{"formula": "short-circuited Re/wz-AlN/Re heterostructure with all layers (0001)-oriented", "case": "8 cation planes thick, hcp Re strained to fit the film, abrupt single-domain model, at the interface that the polarization points toward", "xc": "r2SCAN+rVV10", "remark": "not checked against measurements", "distance along the interface normal from the film's last cations to the 1st electrode layer [Å]": 2.55, "buckling Δz of the first electrode plane [Å]": 0.02, "Bader charge summed over the near half of the electrode, per interface area [e/nm²]": -5.57, "Bader atomic charge averaged over the film's outermost N atoms [e]": -2.38, "max. height of film N above the film's terminating cation layer [Å]": -0.63}
{"formula": "O-precovered Ru(0001) (0.25 ML, hcp sites, 2×2)", "case": "C atom (bonded to 3 H and N; C-N 1.42 Å; one of 2 alike) of intact adsorbed ZrCp(NMe2)3, coverage 0.99 per nm²", "xc": "r2SCAN on r2SCAN+rVV10 geometries", "Bader charge on C in the ground state [e]": 0.37, "QTAIM charge of C in the presence of the core hole, including the hole's charge [e]": -0.74, "core-hole-induced increase in the adsorbate's Bader electron count (overestimates CT)": 0.53}
{"formula": "slab model of the monoclinic HfO2 (-111) surface (P21/c, free-standing, 6 cation layers)", "case": "bare, doped with 1 Zr for Hf per 44 Å² cell, dopants in the outermost cation layer", "xc": "r2SCAN+rVV10", "remark": "not checked against measurements", "solution energy (taking up monoclinic ZrO2 and giving off monoclinic HfO2) [eV per Zr]": -0.155, "doping-induced change in the vacuum level difference (dopant-side surface minus opposite surface) [eV]": -0.05}
{"formula": "gaseous ZnMeCl", "case": "name: chloro(methyl)zinc", "xc": "r2SCAN-D4//ωB97X-D3(BJ)", "remark": "not checked against measurements", "adiabatic ionization energy [eV]": 10.21, "adiabatic electron affinity [eV]": 0.25, "anion VDE [eV]": 1.32}
{"formula": "loss of a neutral O atom from gaseous BO⁻ to give B⁻", "xc": "ωB97M-V//ωB97X-D3(BJ)", "remark": "not checked against measurements", "dissociation energy at 0 K [eV]": 10.60}
{"formula": "single gas-phase pair of neutral He and Ru atoms", "case": "lowest electronic state found, positive if the Ru end is positive", "xc": "scalar-relativistic r2SCAN", "dipole moment at R = 0.07 Å [D]": -0.79, "dipole moment at R = 0.1 Å [D]": -1.16, "dipole moment at R = 0.125 Å [D]": 0.54, "dipole moment at R = 0.15 Å [D]": 0.56, "dipole moment at R = 0.2 Å [D]": -0.67, "dipole moment at R = 0.25 Å [D]": 0.63}
{"formula": "beta-Si3N4", "case": "(Ti_Si–V_N) defect complex, charge -1, on the N site with 3 Si at 1.73 Å", "xc": "r²SCAN", "remark": "the vacancy's electrons may be shared out unevenly", "Si Bader charge (mean of 2 atoms, 2.1 Å from defect centre) [e]": 1.98, "N Bader charge (mean of 3 atoms, 2.4 Å from defect centre) [e]": -2.13, "N Bader charge (one atom, 2.8 Å from the defect center) [e]": -2.31, "N Bader charge (mean of 2 atoms, 2.9 Å from defect centre) [e]": -2.30, "Si Bader charge (mean of 2 atoms, 3.1 Å from defect centre) [e]": 3.08, "N Bader charge (mean of 2 atoms, 3.1 Å from defect centre) [e]": -2.31}
{"formula": "SiO2 (amorphous, 4.1 surface OH per nm²)", "case": "C atom (bonded to 3 H and Al; one of 2 alike) of intact adsorbed AlHMe2, coverage 0.69 per nm²", "xc": "r2SCAN on r2SCAN+rVV10 geometries", "remark": "one small patch, and a learned potential made the glass; the surface is metastable, as it has a lower form; at best metastable, as a reacted form is lower", "Bader charge on C in the ground state [e]": -0.72, "QTAIM charge of C in the presence of the core hole, including the hole's charge [e]": -1.37, "core-hole-induced increase in the adsorbate's Bader electron count (overestimates CT)": 0.07, "max–min spread in initial-state C 1s chemical shifts among like atoms [eV]": 0.07}
{"formula": "In-Ga-Zn oxide (amorphous, 2:1:2 metal atomic ratio)", "case": "In atom (neighbours O at 2.08, 2.08, 2.10 and 2.11 Å; nearest metal Zn at 3.23 Å; 4.71 Å from the defect) at an O vacancy (charge +1; the missing O was bonded to 1 In, 1 Ga and 1 Zn; nearest metals Ga at 1.7 Å, Zn at 1.9 Å, In at 2.1 Å, Zn at 3.3 Å and In at 3.4 Å)", "xc": "LAK on r2SCAN geometries", "remark": "a learned potential made the glass; this form is never the stable one in HSE06", "atomic s spin population ρ_s in the PAW sphere [electrons]": 0.004, "α minus β p-electron population in the atom's PAW sphere [electrons]": 0.003, "d spin density integrated over the atom's PAW sphere [electrons]": 0.001}
{"formula": "dangling bond on a twofold-coordinated N atom (two Si neighbors) close to the SiO2/Si3N4 interface", "case": "3.7 Å into the amorphous Si3N4 from interface 2", "xc": "TASK", "remark": "one site in one model; a metastable level in HSE06; the glass itself may hold the carrier; the defect moves or rebonds away from this site; the same calculation in HSE06 missed its lab check", "E_t − E_v (+2/+1), a-Si3N4 [eV]": 0.05, "E_t − E_v (+1/0), a-Si3N4 [eV]": 0.08}
{"formula": "gas-phase reaction SiMe3(NEt2) + H2O → SiMe3(OH) + HNEt2", "xc": "PBE0-D3(BJ)", "remark": "not checked against measurements; the barrier from the reactants' complex may be much higher", "ΔH^‡ at 298 K for one step, referenced to isolated reactants [kJ mol⁻¹]": 80.4, "entropy of activation at 298 K and 1 bar (elementary step, from separated reactants) [J/(mol K)]": -166}
{"formula": "alpha-quartz GeO2", "case": "diffusion of interstitial As, path: the lowest for long-range travel along one line, charge +3", "xc": "r²SCAN", "remark": "a rival form or path lies close; not checked against measurements", "volume of migration, defined as +∂E_m/∂p [Å3]": -6.5, "dE_m/dε for in-plane biaxial strain, (001) plane (ε > 0 in tension) [meV/%]": 33, "lowest (signed) strain coefficient of the migration energy among orientations, under uniaxial tension along [100] [meV/%]": -17, "largest (most positive) strain coefficient of the migration energy among orientations, under uniaxial tension along [100] [meV/%]": 61}
{"formula": "Br2 on a clean silicon (100) surface, p(2×2) reconstruction with asymmetric (buckled) dimers", "case": "coverage 0.85 per nm², reacted: split into 2 × Br (on Si), 1 Br-Br bond opened", "xc": "r2SCAN+rVV10", "net Bader charge on the adsorbate's original atoms [e]": -1.38, "adsorption-induced vacuum level shift [eV]": 0.20}
{"formula": "fluorinated α-Al2O3 (0001) surface, bridging F density 15.3 nm⁻², following replacement of 4.4 O nm⁻² at 2 F per O", "case": "reaction O(surface) + F2(g) → 2 F(surface) + 1/2 O2(g), 1.37 nm² cell", "xc": "r2SCAN+rVV10", "remark": "not checked against measurements; a rebuilt layer, which a real surface needn't reach", "average reaction energy from zero to this coverage [eV]": -3.91}
{"formula": "La-doped, O-deficient tetragonal Hf0.5Zr0.5O2 (P42/nmc) with La on 12.5% of cation sites and compensating vacancies on 3.12% of O sites", "case": "stress-free, one quasi-random Hf14Zr14La4O62 cell", "xc": "PBEsol", "remark": "not checked against measurements; the tetragonal cell is distorted, and is tetragonal only on average", "shortest edge length of the pseudo-cubic unit cell [Å]": 5.148, "intermediate-length cell edge in the pseudocubic setting [Å]": 5.158, "max(a_pc, b_pc, c_pc) [Å]": 5.165}
{"formula": "SiH4 on Ge(111) terminated by one H atom per surface Ge atom", "case": "coverage 0.80 per nm², intact", "xc": "HSE06-D3//r2SCAN+rVV10", "remark": "not checked against measurements", "E_ads (negative for stable adsorption) [eV]": -0.23}
{"formula": "a Si dangling bond (backed by three O) with added H near the interface of SiO2 on Si(111)", "case": "4.8 Å into the amorphous SiO2 from interface 2", "xc": "HSE06", "remark": "one site in one model; a lower structure may be missing; this method missed its lab check", "reaction energy ΔE for passivation with a reservoir of H2 molecules (Fermi level in the middle of the silicon band gap, negative when exothermic) [eV]": -2.00}
{"formula": "zinc-blende SiGe", "sg": "F-43m", "case": "Cu on Si's site, an ordered alloy, charge -2, spin 1/2, about Cs symmetry, nucleus: Ge with 1 Cu at 2.32 Å and 3 Si at 2.37 to 2.42 Å, 3.72 Å from the atom with the most spin, mean of 2 alike", "xc": "PBEsol on HSE06 geometries", "remark": "the isotropic part lacks core polarization", "isotropic ⁷³Ge hyperfine constant [MHz]": -19.7, "anisotropic ⁷³Ge hyperfine coupling constant b (A∥ = a + 2b) [MHz]": -2.62}
{"formula": "gas-phase dissociative electron attachment e⁻ + ZrCl3(StBu) → ZrCl3 + StBu⁻", "xc": "B2GP-PLYP-D3(BJ)//ωB97X-D3(BJ)", "remark": "not checked against measurements", "reaction threshold energy from thermochemistry at 0 K [eV]": 1.82}
{"formula": "InP(110) slab with 2.0 HCl per nm² adsorbed on its originally bare surface", "case": "1.47 nm² cell", "xc": "RPBE//r2SCAN+rVV10", "remark": "r2SCAN+rVV10 missed its lab check on level shifts", "change in the vacuum level from the unmodified surface, with potentials aligned deep in the slab [eV]": 0.75}
{"formula": "gas-phase reaction GaEt3(OMe2) → GaEt3 + Me2O", "xc": "PBE0-D3(BJ)", "remark": "this method missed its lab check", "enthalpy of bond dissociation at 298 K [kJ mol⁻¹]": 46.1, "reaction entropy at 298 K and 1 bar [J/(mol K)]": 151}
{"formula": "gaseous IrCp(C2H4)(CO)", "case": "name: carbonyl(cyclopentadienyl)(ethylene)iridium", "xc": "binary-encounter-Bethe (BEB) theory on Hartree-Fock orbitals with an ωB97M-V threshold", "remark": "not checked against measurements; Hartree-Fock's electronic state may differ from DFT's", "maximum total EI cross section [Å²]": 23.9, "peak position of the electron-impact ionization cross section [eV]": 78}
{"formula": "aqueous conversion of [Cu(C3H4N2)(OH)] (linear, singlet, ligand bound by 1 ring N, protonated at ring N) to [Cu(C3H3N2)(H2O)2] (T-shaped, singlet, ligand bound by 1 ring N)", "case": "balanced by liquid water; ligand, in any protonation state: imidazole", "xc": "PBE0-D3(BJ)/SMD//B3LYP-D4 with no outer waters", "remark": "not checked against measurements", "standard ΔG at 25 °C [kJ mol⁻¹]": 36.8}
{"formula": "gas-phase reaction SeH(SiH3) → Se + SiH4", "xc": "CCSD(T)//PBE0-D3(BJ)", "remark": "not checked against measurements", "ΔH_298K for the reaction [kJ mol⁻¹]": 244.2}
{"formula": "amorphous indium-zinc oxide (1:5 In:Zn)", "case": "In atom (bonded to 5 O; 3.13 Å from the defect) at interstitial H (charge +1; as a hydroxyl; nearest metals Zn at 2.4 Å, Zn at 2.4 Å, Zn at 2.6 Å, Zn at 2.7 Å and Zn at 2.7 Å)", "xc": "r²SCAN", "remark": "not checked against measurements; a learned potential made the glass; without the cell's charged background, about 0.2 eV higher per unit of positive charge; with the core hole its sign may differ", "initial-state indium 1s core-electron binding energy minus its mean value in the film without defects [eV]": 0.21, "initial-state In 1s core-level binding energy shift relative to the same atom in the defect-free structure [eV]": 0.07}
{"formula": "single Sb atom on freestanding monolayer 1H-WSe2 with a V_W defect", "xc": "r2SCAN+rVV10", "remark": "not checked against measurements; assumes that the spin changes freely; leaving the opening costs more", "E_b for penetration through the sheet, from the most stable site [eV]": 2.52}
{"formula": "the reaction CH2OH* → CHOH* + H* on Rh(211)", "xc": "r2SCAN+rVV10//rev-vdW-DF2", "remark": "not checked against measurements; the slab's lower magnetic state isn't used", "reaction energy E_rxn, non-interacting separate adsorbates [eV]": -0.41}
{"formula": "the reaction BH3* + I* → BH2* + HI* on Mo(110)", "xc": "optB88-vdW//rev-vdW-DF2", "remark": "not checked against measurements", "reaction energy E_rxn, non-interacting separate adsorbates [eV]": 2.27}
{"formula": "initially bare amorphous InGaZnO4 surface at an adsorbed HF coverage of 1.7 nm⁻²", "case": "1.16 nm² cell", "xc": "rev-vdW-DF2//r2SCAN+rVV10", "remark": "a rebuilt layer, which a real surface needn't reach; one patch of a glass that a learned potential made", "change in the vacuum level from the unmodified surface, with potentials aligned deep in the slab [eV]": -0.47}
{"formula": "amorphous Ga2O3", "case": "Ga atom (bonded to 4 O; 3.92 Å from the defect) at an O vacancy (charge 0; the missing O was bonded to 4 Ga; nearest metals Ga at 1.5 Å, Ga at 1.8 Å, Ga at 2.3 Å, Ga at 2.3 Å and Ga at 3.4 Å)", "xc": "r²SCAN", "remark": "such values missed their lab check; a learned potential made the glass", "⁷¹Ga NMR quadrupolar coupling parameter C_Q [MHz]": -17.8, "η (EFG)": 0.82}
{"formula": "SiH4 on free-standing monolayer MoS2 with 1/16 of the top-layer S atoms removed", "case": "coverage 0.72 per nm², intact", "xc": "RPBE-D3//r2SCAN+rVV10", "remark": "not checked against measurements", "E_ads (negative for stable adsorption) [eV]": -0.21}
{"formula": "hexagonal LaAu2", "sg": "P6/mmm, #191", "case": "r2SCAN structure", "xc": "r²SCAN", "remark": "the lattice has imaginary phonons at 295 K in one or more functionals", "ballistic-limit conductance per cross-sectional area, current crossing the (0001) plane [×10¹⁵ S/m²]": 0.467, "ballistic-limit conductance per cross-sectional area, current crossing the (10-10) plane [×10¹⁵ S/m²]": 0.634, "ballistic-limit conductance per cross-sectional area, current crossing the (11-20) plane [×10¹⁵ S/m²]": 0.649, "ballistic-limit conductance per cross-sectional area, current crossing the (10-11) plane [×10¹⁵ S/m²]": 0.586}